* Mn5Ga12 (Amm2), (013) surface plane: r²SCAN surface energy 0.98 J/m²